Formula & Symmetry & Theory & Result \\
\hline
CuAlTe$_2$ & I$\bar{4}$2d, No. 122 & r2SCAN+rVV10 & formation energy from the elements -0.4 eV atom⁻¹ \\
CoSb$_2$O$_6$ & P4$_2$/mnm, No. 136 & RPBE & longitudinal sound velocity 6.49 km/s; shear wave velocity 3.61 km/s; θ$_D$ 513 K \\